Computed values

zinc-blende ZnS by r²SCAN → relative energy E<sub>rel</sub> vs. the P63mc (form 1) polymorph -0.70 meV atom⁻¹
wurtzite SiC, starting prototype: wurtzite by PET-MAD-S 1.6 (machine-learned potential) → relative energy E<sub>rel</sub> vs. the P63mc (form 1) polymorph 7.93 meV atom⁻¹